Calculated properties

Task: estimate the HSE06+D3(BJ) result for C11H15CuCl2N2O2 in P1 (at 4 GPa) (remark: doubtful).
Answer: electron effective mass 3.64 m_e

Q: What does mBJ give for K₂NaAg₃C₆ in C2/m?
A: The electron effective mass is 0.58 m_e.

Q: What does r2SCAN give for Li₂HgSiS₃Se in Cm?
A: The electron effective mass is 0.24 m_e.

Task: estimate the MVS result for K2NiF4-type Sr₂SnO₄ in I4/mmm.
Answer: electron effective mass 0.37 m_e

Task: estimate the TASK result for MgGa2SnO6 in P-3m1.
Answer: electron effective mass 0.45 m_e

Q: What does r²SCAN+D3(BJ) give for C₇H₅ClO₂ in P2₁?
A: The electron effective mass is 4.00 m_e.

Task: estimate the PBEsol result for Al₂PAs in Pmn2₁ (+2.4% uniaxial deformation along [010], cell otherwise fixed).
Answer: electron effective mass 0.32 m_e

Q: What does r2SCAN give for Fr₂KGaCl₆ in Fm3̄m?
A: The electron effective mass is 0.57 m_e.